Simulation summary

Calculations on the removal of one surface atom as ZnBr2(g) on amorphous InGaZnO4 with 1.7 oxygen atoms per nm² of its clean surface exchanged for bromine at 2 Br per O (in-plane supercell area: 1.16 nm2) with rev-vdW-DF2//r²SCAN+rVV10 (remark: not checked against measurements; an upper bound; one patch of a glass that a learned potential made) yield a removal energy at the easiest site found, with any ligands taken from the surface of 2.69 eV.
Calculations on the In_Si–Ga_Si complex in diamond cubic Si (space group Fd-3m) (S = 1/2 center, net charge -1, symmetry ~C3v) with HSE06 yield a net spin magnetization summed over all Ga sites of 0.28 electrons, a net spin magnetization summed over all In sites of 0.23 electrons and a net spin magnetization summed over all Si sites of 0.49 electrons.
Calculations on tricarbonyl(2,3-dimethylbutadiene)ruthenium adsorbed on a full inhibitor layer of (dimethylamino)trimethylsilane (bound by SiMe3(NMe2) → SiC5H14N* + ½ H2; 1.9 per nm²) on bare Ru(0001) (1.57 nm² cell, gas at 10 Pa) with transition-state theory on optB88-vdW//r²SCAN+rVV10 (remark: not checked against measurements; it binds more strongly between the inhibitors; with estimated vibrations) yield a log₁₀ of the equilibrium fractional surface coverage of the undissociated molecule at 250 °C, reactions excluded of -9.0.
Calculations on H2 adsorbed on a full inhibitor layer of hexafluoroacetylacetone (enol) (bound by Hhfac + OH* → C5HO2F6* + H2O; 0.7 per nm²) on methylated amorphous SiO2 as a model for SiOCH, with 2.8 Si–CH3 nm⁻² and 1.4 OH nm⁻² (1.45 nm² periodic slab model) with r²SCAN+rVV10 (remark: this method missed its lab check on layers' densities and losses; one patch of a glass that a learned potential made; the slab may have a lower form) yield an adsorption energy for molecular (undissociated) adsorption, negative if favorable of -0.04 eV.